First-principles data

Task: estimate the r²SCAN+rVV10 result for a Zr atom (bonded to 4 Cl, and to 3 N of the surface) of intact adsorbed ZrCl4 on pristine (0001) facet of β-phase Si3N4 (θ = 0.67 nm⁻²) (remark: the surface is metastable, as it has a lower form).
Answer: minimum bond distance r_min(Zr–Cl) 2.39 Å, max. Zr-Cl bond distance 2.73 Å, Zr–N bond length to the surface 2.25 Å and z coordinate relative to the highest non-hydrogen atom of the slab without adsorbate 0.8 Å

Task: estimate the r²SCAN+rVV10 result for a Zr atom (bonded to 4 Cl, and to F and O of the surface) of intact adsorbed ZrCl4 on amorphous Al2O3 bearing 7.2 fluorine atoms per square nanometer (θ = 0.90 nm⁻²) (remark: one small patch, and a learned potential made the glass; the surface is metastable, as it has a lower form; a bond of the surface opens).
Answer: minimum bond distance r_min(Zr–Cl) 2.31 Å, max. Zr-Cl bond distance 2.57 Å, Zr–F bond length to the surface 2.14 Å, Zr–O bond length to the surface 2.50 Å and z coordinate relative to the highest non-hydrogen atom of the slab without adsorbate 0.7 Å

Q: What does r²SCAN+rVV10 give for a Zr atom (bonded to 4 Cl and H) of intact adsorbed ZrCl4 on Si0.5Ge0.5(100)-(2×1), with one H on each dimer atom (coverage 0.82 per nm²) (remark: one random arrangement of the alloy)?
A: The minimum bond distance r_min(Zr–Cl) is 2.33 Å, the max. Zr-Cl bond distance is 2.35 Å, the Zr–H bond length is 2.35 Å and the z coordinate relative to the highest non-hydrogen atom of the slab without adsorbate is 3.1 Å.

Q: What does r²SCAN+rVV10 give for a Zr atom (bonded to 4 Cl and H) of intact adsorbed ZrCl4 on hydrogen-passivated Si(100)-2×1 surface with a single H on every dimer atom (θ = 0.85 nm⁻²)?
A: The minimum bond distance r_min(Zr–Cl) is 2.32 Å, the max. Zr-Cl bond distance is 2.34 Å, the Zr–H bond length is 2.34 Å and the z coordinate relative to the highest non-hydrogen atom of the slab without adsorbate is 3.3 Å.